Calculated properties

Crystal & Space group & System & Theory & Result \\
\hline
Ta2WCo9 & R3m & +0.5% biaxial strain in the (10-10) plane & EAM (force field) & V/N 12 Å³ per atom \\
TaIrNi2 & P4/mmm & on the lattice of TaCoNi2 & PBEsol & second-order elastic constant C$_{13}$ 294.3 GPa; second-order elastic constant C$_{33}$ 556.7 GPa; second-order elastic constant C$_{44}$ 217.1 GPa; maximum local spin moment 0.000 μB; ν$_{VRH}$ 0.310; polycrystalline P-wave velocity 6.167 km/s \\
X2-Sc2SiO5 & C2/c & +0.75% biaxial strain in the (001) plane & PET-MAD-S 1.6+D3(BJ) (machine-learned potential) & V/N 12 Å³ per atom \\
C$_{7}$H$_{3}$F$_{2}$N & P2$_{1}$/m & - & GW (G0W0@PBEsol) & computed smallest direct gap 6.243 eV \\